First-principles data

Ir(MeCp)(cod) adsorbed on Ir(211) precovered with 7.7 CO per nm², 1.82 nm² cell, cod: 1,5-cyclooctadiene / r²SCAN+rVV10//rev-vdW-DF2 (remark: the same calculation in rev-vdW-DF2 missed its lab check on clean surfaces) / adsorbate binding energy (negative = attractive): -1.85 eV
SiH<sub>3</sub>Cl on Si-terminated tetragonal MoSi<sub>2</sub>(112) with 1.8 C<sub>6</sub>H<sub>6</sub> nm⁻² preadsorbed, periodic surface cell of 1.65 square nanometres / optB88-vdW//rev-vdW-DF2 (remark: the same calculation in rev-vdW-DF2 missed its lab check on clean surfaces) / adsorbate binding energy (negative = attractive): -0.53 eV
acetylacetone (enol) adsorbed on fluorinated bixbyite In2O3(111), with 10.1 F per nm², adsorbed without dissociation, 0.56/nm² / r²SCAN+rVV10 (remark: not checked against measurements; one of several forms of this termination) / electronic adsorption energy ΔE<sub>ads</sub>, exothermic negative: -1.51 eV
SiH3(NMe2) adsorbed on bare monoclinic ZrO2(001), adsorbed without dissociation, 0.93/nm² / r²SCAN+rVV10 (remark: not checked against measurements; the surface is metastable, as it has a lower form; at best metastable, as a reacted form is lower in r2SCAN+rVV10) / electronic adsorption energy ΔE<sub>ads</sub>, exothermic negative: -2.14 eV
Hf(NEtMe)4 adsorbed on hydroxylated rutile SnO2(110), with 4.7 terminal OH and 4.7 bridging OH per nm², adsorbed without dissociation, 0.58/nm² / rev-vdW-DF2//r²SCAN+rVV10 (remark: not checked against measurements; the gap nearly closes, so it's sensitive to the cell and method; depends on the slab's thickness; at best metastable, as a reacted form is lower in r2SCAN+rVV10) / electronic adsorption energy ΔE<sub>ads</sub>, exothermic negative: -1.33 eV
N<sub>2</sub>H<sub>4</sub> on Br-precovered Mo(321) (6.3 Br/nm²), periodic surface cell of 1.11 square nanometres / rev-vdW-DF2 (remark: this method missed its lab check on clean surfaces) / adsorbate binding energy (negative = attractive): -1.52 eV / ΔΔE_ads vs. clean surface (positive = weaker binding): 0.35 eV
SiCl<sub>4</sub>* on Ni/Si-terminated NiSi(111) precovered with 6.9 Cl*/nm², periodic surface cell of 1.16 square nanometres / rev-vdW-DF2 (remark: this method missed its lab check on clean surfaces) / adsorbate binding energy (negative = attractive): -0.37 eV / ΔΔE_ads vs. clean surface (positive = weaker binding): 0.04 eV
NbBr<sub>5</sub> adsorbed on Si-terminated NbSi<sub>2</sub>(10-12) precovered with 16.9 Nb per nm², periodic surface cell of 1.53 square nanometres / r²SCAN+rVV10//rev-vdW-DF2 (remark: the same calculation in rev-vdW-DF2 missed its lab check on clean surfaces; the surface itself rearranges; a bond is so stretched that an adsorbate may be little more than its pieces; the layer rearranges into a lower form than its reference; an adsorbed state may be short-lived; it may split as it lands; the layer is metastable) / adsorbate binding energy (negative = attractive): -7.30 eV
HCHO adsorbed on Ru(0001) precovered with 1.9 (MeCp) per nm², 1.59 nm² cell / r²SCAN+rVV10//rev-vdW-DF2 (remark: the same calculation in rev-vdW-DF2 missed its lab check on clean surfaces) / adsorbate binding energy (negative = attractive): -1.71 eV
Al(N(CH3)2)2I adsorbed on Al/Cu-terminated θ-CuAl2(101) / rev-vdW-DF2 (remark: this method missed its lab check) / adsorbate binding energy (negative = attractive): -2.51 eV / formation energy relative to Al(s), CH<sub>4</sub>(g), NH<sub>3</sub>(g), HI(g) and H<sub>2</sub>(g): -0.22 eV
SiH<sub>4</sub> adsorption on the Ru/Si-terminated CsCl-type RuSi(110) surface bearing 7.2 Cl per nm², periodic surface cell of 0.97 square nanometres / optB88-vdW//rev-vdW-DF2 (remark: the same calculation in rev-vdW-DF2 missed its lab check on clean surfaces; the surface itself rearranges; the layer rearranges into a higher form than its reference, and a lower one may exist) / adsorbate binding energy (negative = attractive): -0.98 eV
SiHMe3 adsorbed on fluorinated wurtzite ZnO(10-10), with 11.9 F per nm², adsorbed without dissociation, 0.75/nm² / rev-vdW-DF2//r²SCAN+rVV10 (remark: not checked against measurements; the surface is metastable, as it has a lower form) / electronic adsorption energy ΔE<sub>ads</sub>, exothermic negative: -0.52 eV
SiHI3 adsorbed on Si-terminated HfSi(210) (axes b < c < a) / r²SCAN+rVV10//rev-vdW-DF2 (remark: the same calculation in rev-vdW-DF2 missed its lab check; an adsorbate has partly split; some starts fell apart, so it may be short-lived) / adsorbate binding energy (negative = attractive): -2.50 eV / reaction energy to form it from the gases HI, SiH<sub>4</sub> and H<sub>2</sub>: -4.61 eV
AlH<sub>2</sub>I adsorbed on the Al-terminated Ni<sub>2</sub>Al<sub>3</sub>(10-11) surface / rev-vdW-DF2 (remark: this method missed its lab check) / adsorbate binding energy (negative = attractive): -2.51 eV / formation energy E<sub>f</sub> with respect to solid aluminum and gaseous HI and H<sub>2</sub>: -2.57 eV
HF adsorbed on the F-precovered Si-terminated C54-TiSi<sub>2</sub>(111) surface (15.4 F/nm²), periodic surface cell of 1.36 square nanometres / RPBE//rev-vdW-DF2 (remark: the same calculation in rev-vdW-DF2 missed its lab check on clean surfaces; the surface itself rearranges; the layer rearranges into a lower form than its reference; the layer has a lower arrangement that the search missed; may include a further rebuilding of the surface) / adsorbate binding energy (negative = attractive): -0.07 eV / ΔΔE_ads vs. clean surface (positive = weaker binding): -0.02 eV
SiHCl<sub>3</sub>_ad on the CoSi(100) facet terminated by both Co and Si and already bearing CO at a surface density of 3.4 nm⁻², periodic surface cell of 1.17 square nanometres / RPBE//rev-vdW-DF2 (remark: the same calculation in rev-vdW-DF2 missed its lab check on clean surfaces; an adsorbed state may be short-lived) / adsorbate binding energy (negative = attractive): -0.28 eV
BH<sub>3</sub>(ads) on Rh(211) with an initial acetylacetonate coverage of 1.7 per nm², 1.78 nm² cell, acac: acetylacetonate / optB88-vdW//rev-vdW-DF2 (remark: the same calculation in rev-vdW-DF2 missed its lab check on clean surfaces) / adsorbate binding energy (negative = attractive): -2.50 eV
PH<sub>3</sub> on alpha-Al<sub>2</sub>O<sub>3</sub>(1-102) bearing 4.1 singly coordinated OH and 4.1 bridging OH per nm², adsorbed without dissociation, 0.82/nm² / RPBE-D3//r²SCAN+rVV10 (remark: not checked against measurements) / electronic adsorption energy ΔE<sub>ads</sub>, exothermic negative: -0.83 eV
Pt(MeCp)Me3 adsorbed on fluorinated anatase TiO2(101), with 5.2 terminal F and 5.2 bridging F per nm², coverage 0.86 per nm², intact / RPBE-D3//r²SCAN+rVV10 (remark: not checked against measurements; the gap nearly closes, so it's sensitive to the cell and method) / electronic adsorption energy ΔE<sub>ads</sub>, exothermic negative: -0.84 eV
Ru(Me-amd)2(CO)2 adsorbed on Al-terminated RuAl(100) precovered with 4.3 C2H5 per nm², 1.61 nm² cell, Me-amd: N,N'-dimethylacetamidinate / rev-vdW-DF2 (remark: this method missed its lab check on clean surfaces) / adsorbate binding energy (negative = attractive): -0.93 eV
CF<sub>2</sub> on the clean (11-20) surface of 4H-polytype SiC, adsorbed without dissociation, 0.93/nm² / r²SCAN+rVV10 (remark: this method missed its lab check; at best metastable, as a reacted form is lower in r2SCAN+rVV10) / electronic adsorption energy ΔE<sub>ads</sub>, exothermic negative: -3.13 eV
TaCl<sub>5</sub> on clean monoclinic HfO<sub>2</sub>(001), adsorbed without dissociation, 0.95/nm² / rev-vdW-DF2//r²SCAN+rVV10 (remark: not checked against measurements; the surface is metastable, as it has a lower form; at best metastable, as a reacted form is lower in r2SCAN+rVV10) / electronic adsorption energy ΔE<sub>ads</sub>, exothermic negative: -2.86 eV
AlHI<sub>2</sub> adsorbed on the Al-terminated NiAl(100) surface / RPBE//rev-vdW-DF2 (remark: the same calculation in rev-vdW-DF2 missed its lab check) / adsorbate binding energy (negative = attractive): -1.97 eV / formation energy E<sub>f</sub> with respect to solid aluminum and gaseous HI and H<sub>2</sub>: -3.42 eV
Sn(NMe2)4 adsorbed on bare GaAs(110), adsorbed without dissociation, 0.74/nm² / ωB97M-V//r²SCAN+rVV10 (remark: the same calculation in r2SCAN+rVV10 missed its lab check; partly dissociated, with a bond stretched by over 18%) / electronic adsorption energy ΔE<sub>ads</sub>, exothermic negative: -2.21 eV